Task: estimate the r²SCAN result for a defect pair of an O self-interstitial and substitutional Cl on the O site (O$_{i}$–Cl$_{O}$) in α-alumina (R$\bar{3}$c, No. 167) (charge +1, atom: O with 1 O at 1.42 Å and 2 Al at 1.74 to 1.91 Å, part of the defect).
Answer: ground-state partial charge on oxygen from Bader analysis -0.83 e and shift in the QTAIM atomic charge of O from its value in the defect-free crystal 0.84 e